formula	system	theory	substitution energy [eV]
A15 V3Au	Hf incorporated on the vanadium sublattice (Hf_V), 1/24 substitution	DFT (PBEsol)	-0.05